Simulation summary

| Compound | Symmetry | Method | Bulk modulus [GPa] |
|---|---|---|---|
| Ti2V2O7 | P-1 | r2SCAN+U | 204 |